Calculated properties

Calculations on vanadium incorporated on the aluminum sublattice in alpha-Al2O3 (charge +2, no free-carrier scattering, 1e20 defects/cm³) with HSE06 (partly with r²SCAN force constants) + T-matrix and Boltzmann transport (remark: the same calculation in r2SCAN missed its lab check on dopants that give free carriers; the defect's scattering is probably a little low) yield an average phonon-defect scattering rate at 2 THz due to force-constant changes only of 0.46 ns⁻¹, an average phonon-defect scattering rate at 3 THz due to force-constant changes only of 2.6 ns⁻¹, an average phonon-defect scattering rate at 4 THz due to force-constant changes only of 10 ns⁻¹, an average phonon-defect scattering rate at 6 THz due to force-constant changes only of 110 ns⁻¹, an average phonon-defect scattering rate at 8 THz due to force-constant changes only of 120 ns⁻¹ and an average phonon-defect scattering rate at 12 THz due to force-constant changes only of 130 ns⁻¹.

Calculations on Bi_Ga in beta-Ga2O3 in C2/m (octahedral Ga site, neutral, 1e20 defects/cm³) with r²SCAN + T-matrix and Boltzmann transport (remark: this method missed its lab check) yield an average phonon-defect scattering rate at 1.5 THz due to force-constant changes only of 7.4 ns⁻¹, an average phonon-defect scattering rate at 2 THz due to force-constant changes only of 110 ns⁻¹, an average phonon-defect scattering rate at 3 THz due to force-constant changes only of 69 ns⁻¹, an average phonon-defect scattering rate at 4 THz due to force-constant changes only of 87 ns⁻¹ and an average phonon-defect scattering rate at 6 THz due to force-constant changes only of 65 ns⁻¹.

Calculations on La_Si in 4H-SiC in P6_3mc (4H polytype, quasi-cubic (k) Si site, neutral, 1 unpaired electron, 1e20 defects/cm³) with HSE06 (partly with r²SCAN force constants) + T-matrix and Boltzmann transport (remark: the same calculation in r2SCAN missed its lab check; leaves out scattering by the defect's spin or reorientation; from a small supercell, whose images affect the defect strongly; the force constants are rough) yield an average phonon-defect scattering rate at 2 THz due to force-constant changes only of 1.8 ns⁻¹, an average phonon-defect scattering rate at 3 THz due to force-constant changes only of 20 ns⁻¹, an average phonon-defect scattering rate at 4 THz due to force-constant changes only of 320 ns⁻¹, an average phonon-defect scattering rate at 6 THz due to force-constant changes only of 200 ns⁻¹, an average phonon-defect scattering rate at 8 THz due to force-constant changes only of 120 ns⁻¹ and an average phonon-defect scattering rate at 12 THz due to force-constant changes only of 77 ns⁻¹.

Calculations on C on O's site in wurtzite ZnO in P63mc (charge +4, C relaxed off the site, like an interstitial beside a vacancy, no free-carrier scattering, 1e20 defects/cm³) with r²SCAN + T-matrix and Boltzmann transport (remark: this method missed its lab check on dopants that give free carriers; the defect's scattering is probably a little low; rough, as an atom is too loosely held to be harmonic) yield an average phonon-defect scattering rate at 1.5 THz due to force-constant changes only of 99 ns⁻¹, an average phonon-defect scattering rate at 2 THz due to force-constant changes only of 150 ns⁻¹, an average phonon-defect scattering rate at 3 THz due to force-constant changes only of 160 ns⁻¹ and an average phonon-defect scattering rate at 4 THz due to force-constant changes only of 150 ns⁻¹.